TiGeTe4 [Cmc2_1, orthorhombic], two-dimensional crystal, 2 layers
functional: r2SCAN+rVV10+SOC
calculated E_gap: 0.40 eV

TiRuPtAl [P4mm, tetragonal]
functional: DFT-r2SCAN
calculated E_gap: 0.00 eV

CrNi2(001) surface [I4/mmm, tetragonal], 5.3 Å film
functional: DFT-HSE06
calculated E_gap: 0.00 eV

Pd5S2(001) surface [C2/c, monoclinic], 5.3 Å film
functional: HSEsol
calculated E_gap: 0.00 eV